Q: What does HSEsol give for ZrPtRuZn [F-43m] (remark: without LO-TO splitting)?
A: The highest zone-center phonon is 222 cm-1.

Task: estimate the HSE06 result for Mg$_2$HgZn$_2$Te$_5$ [R3m, rhombohedral] (at 1 GPa) (remark: without LO-TO splitting).
Answer: highest zone-center phonon 292 cm-1

Task: estimate the vdW-DF-cx result for Li$_3$H$_2$F [P$\bar{3}$m1, trigonal] (remark: without LO-TO splitting).
Answer: highest zone-center phonon 1104 cm-1

Q: What does r2SCAN+D3(BJ) give for Hf$_3$S$_2$Se$_2$Te$_2$ [P3m1, trigonal] (-2.25% biaxial strain in the (0001) plane, other dimensions held) (remark: without LO-TO splitting)?
A: The highest zone-center phonon is 310 cm-1.